First-principles data

[linear response in r2SCAN] BaNb7O9 [P4/mmm]: EPC constant λ = 0.30
[linear response in r2SCAN] hexagonal Ti₂SiN [P6₃/mmc]: EPC constant λ = 0.28
[linear response in PBEsol] hexagonal Sc₂Ru₁₂P₇ [P6̄]: EPC constant λ = 0.44
[linear response in r2SCAN] monoclinic Zr₂Ni₆Cu [C2/m]: EPC constant λ = 0.23
[linear response in r2SCAN] cubic Y₃MgN [Pm3̄m]: EPC constant λ = 0.32
[linear response in r2SCAN] orthorhombic Zr₃AlN [Cmcm]: EPC constant λ = 0.37
[linear response in r2SCAN] orthorhombic Ti₃ZnN [Cmcm]: EPC constant λ = 0.39
[linear response in r2SCAN] tetragonal Dy₂Pd₂In [P4/mbm]: EPC constant λ = 0.39